Calculated properties

According to r²SCAN+rVV10, initially clean Ge(100)-p(2×2) with buckled dimers after adsorption of 12.5 O atoms per nm² (1.28 nm² cell) (remark: a rebuilt layer, which a real surface needn't reach; from a provisional projection) has an average O-Ge ICOHP for added O bonded to 2 Ge (at least one of them more than 0.6 Å above the O) of -7.31 eV and a mean ICOBI per O–Ge bond for added O coordinated to 2 Ge and lying more than 0.6 Å below at least one of them of 0.82.